## Fe3Mo4 (No. 191)
r²SCAN results
average QTAIM atomic volume of Mo: 15.2 Å^3
average QTAIM atomic volume of Fe: 11.8 Å^3

## Sr6GaAl (I4/mmm)
r²SCAN results
average QTAIM atomic volume of Sr: 38.8 Å^3
average QTAIM atomic volume of Ga: 52.6 Å^3
average QTAIM atomic volume of Al: 55.5 Å^3

## Y5Ir4Si10 (P4/mbm)
r²SCAN results
average QTAIM atomic volume of Y: 14.5 Å^3
average QTAIM atomic volume of Ir: 24.2 Å^3
average QTAIM atomic volume of Si: 17.0 Å^3

## USc2Rb2S6 (No. 12)
r2SCAN+rVV10 results
average QTAIM atomic volume of Rb: 27.9 Å^3
average QTAIM atomic volume of Sc: 10.3 Å^3
average QTAIM atomic volume of U: 19.4 Å^3
average QTAIM atomic volume of S: 31.9 Å^3

## InMnY2C (No. 123)
r²SCAN results
average QTAIM atomic volume of Y: 16.1 Å^3
average QTAIM atomic volume of Mn: 17.1 Å^3
average QTAIM atomic volume of In: 35.4 Å^3
average QTAIM atomic volume of C: 16.4 Å^3

## Hf7SiO16 (No. 1)
r²SCAN results
average QTAIM atomic volume of Hf: 9.9 Å^3
average QTAIM atomic volume of Si: 2.9 Å^3
average QTAIM atomic volume of O: 12.3 Å^3

## Na2AgBi (Cmcm)
r2SCAN+rVV10 results
average QTAIM atomic volume of Na: 11.0 Å^3
average QTAIM atomic volume of Ag: 32.1 Å^3
average QTAIM atomic volume of Bi: 53.1 Å^3

## SnHg2Cs3Br9 (No. 164)
r2SCAN+rVV10 results
average QTAIM atomic volume of Cs: 40.9 Å^3
average QTAIM atomic volume of Hg: 21.0 Å^3
average QTAIM atomic volume of Sn: 20.1 Å^3
average QTAIM atomic volume of Br: 38.1 Å^3

## MgP6N12H4 (No. 64)
r²SCAN results
average QTAIM atomic volume of Mg: 5.3 Å^3
average QTAIM atomic volume of P: 3.3 Å^3
average QTAIM atomic volume of N: 15.2 Å^3
average QTAIM atomic volume of H: 2.8 Å^3

## IrI4 (C2/m)
r2SCAN+rVV10 results
average QTAIM atomic volume of Ir: 18.4 Å^3
average QTAIM atomic volume of I: 40.3 Å^3

## LaRbPo2 (No. 166)
r2SCAN+rVV10 results
average QTAIM atomic volume of Rb: 30.7 Å^3
average QTAIM atomic volume of La: 25.0 Å^3
average QTAIM atomic volume of Po: 57.9 Å^3

## CuYCa (No. 107)
r²SCAN results
average QTAIM atomic volume of Ca: 17.8 Å^3
average QTAIM atomic volume of Y: 29.4 Å^3
average QTAIM atomic volume of Cu: 33.4 Å^3